[r2SCAN] HfCoGe (Pnma): volume = 14.9 Å³ per atom